crystal	symmetry	case	theory	substitution energy [eV]
tetragonal Al4InP2As3	I-4m2	Ti-on-In substitution, 1/5 substitution	r2SCAN+rVV10	-0.15
trigonal Hf6CN	P-31c	Pb-on-Hf substitution, 1/24 substitution	r2SCAN	1.98